Nb8O24Sn3Sr [P1, #1] | DFT-r2SCAN | magnetic moment: 0.0 μ_B/atom
Al3O6V [C2, #5] | r2SCAN+U | magnetic moment: 0.0 μ_B/atom